{"formula": "Ni(HSeO₃)₂·4H₂O", "sg": "C2/c", "xc": "r2SCAN+U+rVV10", "electron effective mass [m0]": 11.00}
{"formula": "C₁₀H₁₆O₂", "sg": "P2₁", "xc": "r2SCAN+rVV10", "b-axis hole mass m_h,b [m0]": 9.5, "hole effective mass m_h* at 4° from [001] [m0]": 12}
{"formula": "Rb₂MgCl₄", "sg": "I4/mmm", "xc": "r2SCAN+rVV10", "energy separation ΔE to the next valence band [eV]": 0.00}
{"formula": "cubic scandium trihydride", "xc": "DFT-r2SCAN", "heat of formation [eV/atom]": -0.49}